Computed values

formula, space group, theory, result
Cs₂SSiTe₂, "C2/m, no. 12", r2SCAN+rVV10 shifted to the HSE06 gap, zero-frequency electronic refractive index 2.08; electronic dielectric constant 4.34; real refractive index (589 nm) 2.20; double refraction at long wavelengths 0.234; refractive-index anisotropy at 589 nm 0.321; Vd 12
Ca2Pd4CuSb3, P-4m2, r2SCAN meta-GGA, bulk modulus 91 GPa